Computed values

Task: estimate the r2SCAN+D3(BJ) result for ZrPd2O6 (P-31m).
Answer: directional harmonic mean hole mass ⟨1/m$_{h}$*⟩⁻¹ 1.421 m_0